DFT results

With r2SCAN shifted to the HSE06 gap, we obtain for F5 Fr3 Na2 (I4/mmm) a zero-frequency electronic refractive index of 1.54, a clamped-ion dielectric permittivity ε(∞) of 2.36, a n(589 nm) of 1.55, a long-wavelength birefringence of 0.005, a birefringence Δn at 589 nm of 0.006 and a V-number of 73.
With r2SCAN shifted to the HSE06 gap, we obtain for Fr2 O6 Pb3 (C2/m) a zero-frequency electronic refractive index of 2.21, a clamped-ion dielectric permittivity ε(∞) of 4.89, a n(589 nm) of 3.06, a long-wavelength birefringence of 0.240, a birefringence Δn at 589 nm of 1.223 and a direct-transition absorption onset at α = 1 × 10⁴ cm⁻¹ of 2.12 eV.
Calculations on CaGeO₃ (calcium metagermanate) (I4₁/a) with r2SCAN shifted to the HSE06 gap yield a zero-frequency electronic refractive index of 1.80, a clamped-ion dielectric permittivity ε(∞) of 3.25, a n(589 nm) of 1.83, a long-wavelength birefringence of 0.000, a birefringence Δn at 589 nm of 0.001 and a V-number of 48.
Calculations on SrB₂O(OH)₆·2H₂O (P1̄) with r2SCAN+rVV10 shifted to the HSE06 gap yield a zero-frequency electronic refractive index of 1.53, a clamped-ion dielectric permittivity ε(∞) of 2.34, a n(589 nm) of 1.54, a long-wavelength birefringence of 0.021, a birefringence Δn at 589 nm of 0.021 and a V-number of 89.
With r2SCAN shifted to the HSE06 gap, we obtain for Ag1 Li1 O6 Pa2 (R3) a zero-frequency electronic refractive index of 2.08, a clamped-ion dielectric permittivity ε(∞) of 4.32, a n(589 nm) of 2.13, a long-wavelength birefringence of 0.007, a birefringence Δn at 589 nm of 0.008 and a V-number of 30.
Calculations on Ac1 Bi2 Rb3 Se6 (C2/m) with r2SCAN shifted to the HSE06 gap + spin-orbit coupling yield a zero-frequency electronic refractive index of 2.73, a clamped-ion dielectric permittivity ε(∞) of 7.44, a n(589 nm) of 3.40, a long-wavelength birefringence of 0.238, a birefringence Δn at 589 nm of 0.573 and a direct-transition absorption onset at α = 1 × 10⁴ cm⁻¹ of 2.19 eV.
With r2SCAN shifted to the HSE06 gap, we obtain for F6 K4 O2 (P1̄) a zero-frequency electronic refractive index of 1.85, a clamped-ion dielectric permittivity ε(∞) of 3.44, a n(589 nm) of 2.15, a long-wavelength birefringence of 0.649, a birefringence Δn at 589 nm of 1.426 and a direct-transition absorption onset at α = 1 × 10⁴ cm⁻¹ of 1.47 eV.
With r2SCAN shifted to the HSE06 gap, we obtain for half-Heusler HfCoSb a zero-frequency electronic refractive index of 3.86, a clamped-ion dielectric permittivity ε(∞) of 14.9, a n(589 nm) of 4.69, a direct-transition absorption onset at α = 1 × 10⁴ cm⁻¹ of 2.50 eV, a computed absorption onset relative to the band gap of 1.03 eV and a direct-transition absorption onset at α = 10 × 10⁴ cm⁻¹ of 2.56 eV.